DFT results

## V<sub>2</sub>MnK<sub>2</sub>O<sub>7</sub> [#113]
r2SCAN+U results
maximum local magnetic moment: 4.01 μB
spontaneous magnetization: 0.00 T
min(E<sub>non</sub>-FM) − E<sub>FM</sub>: -1 meV per magnetic atom

## Cd<sub>3</sub>HgTl<sub>2</sub>Te<sub>5</sub> [#8]
r2SCAN+rVV10 results
E-modulus: 29 GPa